trigonal La₃GdO₆ [P3m1]
functional: DFT-LDA
net magnetic moment μ: 0.70 μB per atom